Calculated properties

bare W(110), reaction MoCl5 → MoCl4* + Cl* at a full inhibitor layer of trimethylamine (bound by NMe3 → C3H8N* + ½ H2; 3.4 per nm²), 1.48 nm² cell by r2SCAN+rVV10 → transition-state Bader charge of the reacting W atom 0.21 e, transition-state Bader charge of the reacting Mo atom 1.15 e, transition-state Bader charge of the reacting Cl atom -0.67 e